Calculated properties

Calculations on In3Al2BP6 in P3m1, #156 (at 4.5 GPa) with hybrid DFT (HSE06) yield a V/N of 20.5 Å³ per atom.